First-principles data

Task: estimate the r2SCAN+U result for Cu2 K2 O6 Te1 (space group C2/m, No. 12).
Answer: formation energy -1.3 eV atom⁻¹

Q: What does r²SCAN give for Al2 Cu1 Pd9 (space group P4/mmm, No. 123)?
A: The interband contribution to ε2 at 3 eV is 11 and the interband contribution to ε2 at 5 eV is 6.1.